Calculated properties

Within r²SCAN, La7In (Fm-3m) (+3% axial strain in the [110] direction) is found to have a DOS within ~0.2 eV of EF of 1.343 states/eV per atom, a strain-induced change in total energy of 2.427 meV atom⁻¹ and a uniaxial stress (tension positive) of 0.884 GPa.
Ta5Pt (Cmmm) was studied in GGA-PBEsol, where its volume per atom equals 17.1 Å3/atom.
ordered HfS1.5Te0.5 (P3m1) was studied in OFR2 (remark: doubtful: it includes the strain energy of another functional's geometry), where its formation energy equals -1.51 eV per atom.
Within r²SCAN, Ba5Sb2OS (P4/mmm) (remark: without LO-TO splitting) is found to have a highest optical phonon frequency at Γ of 258 cm-1.
Within GGA-PBEsol, AuPd2Zn (P4/mmm) (remark: doubtful) is found to have an average Fermi velocity of 4.636 10⁵ m/s.
K2Pd2PtTe4 (C2/m) was studied in r2SCAN+rVV10+SOC, where its orientationally averaged effective hole mass (harmonic average) equals 0.543 m0.
Within PET-OMAD-S (machine-learned potential), Ti4Pt4In2BiSb (I-4) (+4.5% axial strain in the [110] direction) is found to have a volume per atom of 20.2 Å3/atom.
CoPd3 (P4/mmm) (-1% biaxial strain in the (001) plane) was studied in MEAM (force field), where its lowest zone-centre optic mode frequency (negative when imaginary) equals 102.2 cm-1.
Within MS-B86bl, W2IrCo (I4/mmm) is found to have a formation energy of -0.12 eV per atom.
Within GGA-PBEsol, CaGaIn5 (P4/mmm) is found to have a volume per atom of 25.1 Å3/atom.
Within GGA-PBEsol, In4SbAs5 (Imm2) (remark: doubtful: the gap is so narrow that the bands may be crossed or inverted) is found to have a computed band gap Eg of 0.06 eV.
Within r2SCAN+rVV10, MnCu4In (F-43m) (ε = +3% along [110], all other strain components zero) is found to have a magnetic moment of 0.71 μB per atom.